Calculated properties

Formula	Symmetry	Case	Functional	Remark	Substitution energy [eV]
Ca2Pt3Sn	R-3m	Ni substituting for Pt, 1 in 12	PBEsol	-	1.01
cubic MgHfPd2	Fm-3m, cubic	substitutional titanium on the hafnium site (Ti(Hf)), substituted fraction x = 1/8	r²SCAN+rVV10	-	0.40
Pt3S2Se2Te2	P3m1	P substituting for S (site 2 of 2), 1 in 8	rVV10	-	0.23
monoclinic TiRu2IrCo4	C2/m, monoclinic	substitutional rhodium on the cobalt site (Rh(Co)) (site 1 of 3), substituted fraction x = 1/16	r²SCAN	doubtful: the cells may be in different spin or electronic states, so their differences needn't come from the stated change	-0.56
trigonal Ti3NiS6	P-31c, trigonal	substitutional hafnium on the titanium site (Hf(Ti)) (site 2 of 2), substituted fraction x = 1/12	HSE06	-	-0.34
HgI2Cl	P1	Se substituting for I (site 3 of 4), 1 in 16	r²SCAN+D4	doubtful: it includes the strain energy of another functional's geometry	1.39
rhombohedral Hf2InC	R3m, rhombohedral	substitutional zirconium on the hafnium site (Zr(Hf)) (site 1 of 2), substituted fraction x = 1/14	HSE06	doubtful: it includes the strain energy of another functional's geometry	-0.07
tetragonal TaPd	P4/nmm, tetragonal	substitutional arsenic on the palladium site (As(Pd)), substituted fraction x = 1/16	SG4	-	0.49
α-BiSeO3Cl	-	substitutional antimony on the selenium site (Sb(Se)), substituted fraction x = 1/4	MACE-MPA-0+D3(BJ) (machine-learned potential)	-	-0.57
AlB2-type MgB2	P6/mmm, hexagonal	substitutional tin on the magnesium site (Sn(Mg)), substituted fraction x = 1/24	SCAN+rVV10	doubtful: it includes the strain energy of another functional's geometry	2.36
orthorhombic Sr4PSe2	Cmcm, orthorhombic	substitutional tellurium on the phosphorus site (Te(P)), substituted fraction x = 1/6	r²SCAN+SOC	doubtful: it includes the strain energy of another functional's geometry	-0.55
trigonal RuIr2Si2	P-3m1, trigonal	substitutional gold on the iridium site (Au(Ir)), substituted fraction x = 1/12	PET-MAD-S 1.6 (machine-learned potential)	-	0.75
triclinic Pb7S2Te5	P-1, triclinic	substitutional indium on the lead site (In(Pb)) (next to 3 S and 3 Te), substituted fraction x = 1/14	r²SCAN	-	0.63
rhombohedral LiScTi2O6	R3, rhombohedral	substitutional bismuth on the titanium site (Bi(Ti)) (6-fold site), substituted fraction x = 1/8	r²SCAN	-	7.93
BaMg6Zn4	P-6m2	Sn substituting for Zn (8-fold site), 1 in 12	OFR2	doubtful: it includes the strain energy of another functional's geometry	-0.59
orthorhombic AgTe3I	Pmna, orthorhombic	substitutional sulfur on the tellurium site (S(Te)) (3-fold site), substituted fraction x = 1/24	LDA	doubtful: it includes the strain energy of another functional's geometry	-0.22
triclinic K2PbSeTe	P-1, triclinic	substitutional gold on the lead site (Au(Pb)), substituted fraction x = 1/6	r²SCAN	-	1.17
tetragonal BiAlO3	P4mm, tetragonal	substitutional titanium on the aluminum site (Ti(Al)), substituted fraction x = 1/8	HSE06	doubtful: it includes the strain energy of another functional's geometry	0.41
trigonal In2CuAu3Sn3	P3m1, trigonal	substitutional magnesium on the indium site (Mg(In)) (4-fold site), substituted fraction x = 1/8	r²SCAN	doubtful	-0.74
chalcopyrite ZnSiAs2	-	substitutional bismuth on the arsenic site (Bi(As)), substituted fraction x = 1/16	PET-OMAD-S (machine-learned potential)	-	1.24
Co2ZrSi2	I4/mmm	W substituting for Zr, 1 in 5	rev-vdW-DF2	-	3.35
triclinic BaIr8P4	P-1, triclinic	substitutional sulfur on the phosphorus site (S(P)), substituted fraction x = 1/8	PBEsol	-	1.13
monoclinic SnTiNb2S8	C2, monoclinic	substitutional silver on the tin site (Ag(Sn)), substituted fraction x = 1/4	HSE06+D3(BJ)	doubtful: the cells may differ in a second way, such as a distortion that only some of them made, so their differences needn't come from the stated change	0.94
tetragonal MgLa2Si2	P4/mbm, tetragonal	substitutional barium on the lanthanum site (Ba(La)), substituted fraction x = 1/12	HSE06	-	1.53